Formula	Symmetry	Functional	Remark	Energy of mixing ΔE_mix (reference states: Ba2BiNbO6 and Sr2BiNbO6, both in space group I4/m) [meV/atom]
BaSrBiNbO6	I-4	LDA (VWN)	doubtful: it includes the strain energy of another functional's geometry	-0.037